Formula & Symmetry & Case & Method & Remark & Result \\
\hline
antipolar orthorhombic (Pbca) Hf0.5Zr0.5O2 with Al on 6.25% of the cation sites and compensating vacancies on 1.56% of the O sites & - & clamped to the polar phase's (111) plane at +3% biaxial strain, in its own lowest orientation, one quasi-random Hf15Zr15Al2O63 cell & r2SCAN & not checked against measurements & calculated band-gap energy (counting any defect levels) 4.27 eV \\
wurtzite-type AlN with indium substituted on 4.17% and lanthanum on 4.17% of the cation sites & - & zero pressure, one Al$_{44}$In$_2$La$_2$N$_{48}$ SQS, single-domain state & r2SCAN & not checked against measurements & stiffness coefficient C11 357 GPa; stiffness coefficient C12 134 GPa; stiffness coefficient C13 106 GPa; stiffness coefficient C33 354 GPa; stiffness coefficient C44 104 GPa \\
Ru(cyclo[C(CHCH3)CHCHCHCH])(dmpd) adsorbed on Ru(0001) & - & dmpd: 2,4-dimethylpentadienyl & rev-vdW-DF2 & - & nearest-neighbor distance from adsorbate Ru to surface Ru 2.37 Å; d$_{min}$(C–Ru), adsorbate C to surface Ru 2.13 Å; d$_{min}$(H–Ru), adsorbate H to surface Ru 1.90 Å; longest Ru–C bond in the adsorbed species 2.32 Å; longest carbon-carbon bond length in the adsorbate 1.52 Å; longest C–H bond in the adsorbed species 1.17 Å \\
amorphous SiO$_2$ with 4.1 OH per 100 Å² of surface & - & reaction [C4H12NSi]* + Ru(C6H6)(chd) → [C4H12NSi]Ru(C6H6)* + chd (Ru(C6H6)(chd) = (benzene)(1,3-cyclohexadiene)ruthenium) at a full inhibitor layer of bis(dimethylamino)dimethylsilane (bound by SiMe2(NMe2)2 + H* → SiC4H12N* + C2H7N; 2.1 per nm²), 1.45 nm² supercell, gas pressure 10 Pa & transition-state theory on rev-vdW-DF2//r²SCAN+rVV10 & not checked against measurements; from a constrained structure, not a true saddle; one patch of a glass that a learned potential made; the separated products may be too high; the slab has a lower form; the true top may be higher; with estimated vibrations & log10 of the site-normalized net reaction rate in s⁻¹ at 150 °C, with competing channels neglected -32.6; log10 of the site-normalized net reaction rate in s⁻¹ at 250 °C, with competing channels neglected -26.7; log10 of the site-normalized net reaction rate in s⁻¹ at 350 °C, with competing channels neglected -22.6 \\
hydroxylated MgO(111), with 13.1 bridging OH per nm², after replacing 6.6 OH per nm² by Cl & - & reaction OH(surface) + 1/2 Cl2(g) → Cl(surface) + 1/2 O2(g) + 1/2 H2(g), 0.92 nm² cell & rev-vdW-DF2//r²SCAN+rVV10 & not checked against measurements & coverage-averaged reaction energy, 0 → this coverage 1.75 eV \\
NiSi$_2$ & No. 225 & freestanding 0.76-nm-thick (110)-oriented thin film, 4 monolayers, 300 K, transport along [001] & RPBE on rescaled r²SCAN geometries & not checked against measurements & G$_{ball}$/W (ΔE$_F$ = -0.2 eV) 3.48 G₀/nm; G$_{ball}$/W (ΔE$_F$ = -0.1 eV) 3.81 G₀/nm; G$_{ball}$/W (ΔE$_F$ = +0.1 eV) 6.22 G₀/nm; G$_{ball}$/W (ΔE$_F$ = +0.2 eV) 6.60 G₀/nm \\
a vacancy of W in amorphous W36Si14N50 & - & mean over sites & r2SCAN & not checked against measurements; a learned potential made the glass; some hops don't start from their lowest state; sites were chosen for an easy hop of the host's atom & E$_m$ (adjacent W atom into the vacancy) 1.46 eV \\
SiI(CH$_3$)$_3$* fragmentation step giving SiI(CH$_3$)$_2$* + CH$_3$* on an Mo(110) slab & - & - & harmonic transition-state theory on r²SCAN+rVV10//rev-vdW-DF2 & the same calculation in rev-vdW-DF2 missed its lab check on barriers; the path may rise further; only an estimate, as no saddle converged; further bonds break past the saddle & log10(k$_1$/s⁻¹), forward step, T = 200 °C 6.5; log10(k$_1$/s⁻¹), forward step, T = 300 °C 7.7; log10(k$_1$/s⁻¹), forward step, T = 400 °C 8.5; reactive sticking coefficient at 300 °C (log10) 0.0 \\
Pca2_1 HfO$_2$ (101) slab in vacuum (8 cation layers) & - & polar along c, each face carrying 1 HF per 36 Å² surface cell & one-shot HSE06 on r²SCAN+rVV10 orbitals and geometries & not checked against measurements; sensitive to the arrangement of H; the k-mesh can miss a band edge & bulk-based EA of the positively polarized surface 1.20 eV; E$_{ea}$ relative to the bulk conduction-band edge (negatively polarised face) 3.81 eV \\
cyclo[CH$_2$CH$_2$CH$_2$CH$_2$CH$_2$CH$_2$]* on Si-terminated tetragonal WSi$_2$(112) & - & - & RPBE//rev-vdW-DF2 & the same calculation in rev-vdW-DF2 missed its lab check & E$_{ad}$ (negative = bound) 0.25 eV; formation energy relative to CH$_4$(g) and H$_2$(g) 4.96 eV \\
β-Si$_3$N$_4$(0001) surface terminated with 6.0 NH$_2$ and 6.0 NH per nm² & - & band of the N-H stretch of weakly hydrogen-bonded NH2 bonded to Hf and Si (the lower in wavenumber of 2 such; one mode per cell) at the reacting site after the step N-HfCl3* + NH3 → N-HfCl2(NH2)* + HCl (earlier: HfCl4 binds at N-H and loses Cl as HCl), cell covering 1.5 square nanometres & r²SCAN+rVV10 & the product may have lower forms & average bond length for the stretching mode 1.022 Å; Cartesian harmonic force constant k coupling the two atoms along their bond 37.8 eV/Å²; d(H···Cl) 2.29 Å \\
La_Ta in an amorphous-Al$_2$O$_3$ stack between TaN(001) electrodes carrying 4.8×10¹⁴ additional O per cm² & - & distance to the outermost electrode plane 0.8 Å, interface 1, neighbours: 5 N, 1 O, sheet density 8.0×10¹³ cm⁻² & HSE06 & one site in one model; includes a wider rearrangement of the stack; only its sign was checked against measurements & electron injection barrier shift (positive = EWF increase) -0.14 eV \\